| Crystal | Symmetry | Case | measured | Theory | Remark | Result |
|---|---|---|---|---|---|---|
| tetragonal Ca6AgAuGa4 | I4/mmm, tetragonal | - | - | DFT-PBEsol | - | E_form -0.5 eV atom⁻¹ |
| tetragonal aluminum nitride | P42/mnm, tetragonal | - | AlN (P63mc): Knoop hardness 1200 kgf/mm², or 11.77 GPa (ceramic, 100 g load), longitudinal speed of sound 10400 m/s (single crystal, thickness extensional mode), transverse speed of sound 6280 m/s, or 6.28 km/s (ceramic); AlN (hexagonal, P63mc): Poisson's ratio 0.25 (ceramic) | DFT-PBEsol | - | single-crystal elastic constant C33 401.9 GPa; single-crystal elastic constant C44 100.4 GPa; Poisson's ratio from the Hill-averaged bulk and shear moduli 0.282; Vickers hardness predicted by an empirical model 14.63 GPa; longitudinal sound speed in the polycrystalline material 10.11 km s⁻¹; transverse acoustic velocity vT in polycrystalline form 5.568 km s⁻¹ |
| tetragonal MnFe7N2 | I4/mmm, tetragonal | - | - | DFT (LDA) | - | total magnetic moment per atom 2.1 μB/atom |
| Zr2SiGeO8 | I-4m2 | - | - | DFT (LDA) | - | volume 11 Å³/atom |
| monoclinic SrPd2Sn2 | C2/m, monoclinic | - | - | DFT-PBEsol | - | N(E) within ~0.2 eV of EF 0.448 states/eV per atom; ħω_p (directional average) 4.902 eV; orientation-averaged ρλ product 15.10 10⁻¹⁶ Ω m² |
| Mg3Pb3Se5Te | P3m1 | on the lattice of Mg3Cd3Se5Te | - | DFT-HSE06 | - | calculated minimum direct band gap 1.670 eV |
| CdZnSSe | Pmm2 | +1.2% biaxial strain in the (001) plane | - | DFT-PBEsol | - | strain energy 1.103 meV atom⁻¹; mean in-plane stress (negative in compression) 0.718 GPa |
| monoclinic Cs2TlInCl4 | P2/m, monoclinic | constrained to the Cs2TlInBr4 lattice | - | PET-OMat-S (machine-learned potential) | without LO-TO splitting | ω_max(Γ) 116 cm-1 |
| tetragonal In2CuO4 | P4/ncc, tetragonal | - | - | r²SCAN+D3(BJ)-ATM | not the ground state | total magnetic moment per atom 0.1 μB/atom |
| hexagonal CuTaSn | P63/mmc, hexagonal | - | - | PET-OMat-S (machine-learned potential) | - | compression modulus 135 GPa |
| tetragonal CaZnSn | P4/nmm, tetragonal | - | - | DFT-r2SCAN | - | electrical resistivity at 300 K 49 μΩ·cm |
| D03 Cu3Al | - | uniaxial [111] strain of -0.75% | - | DFT-HSE06 | - | volume 12 Å³/atom |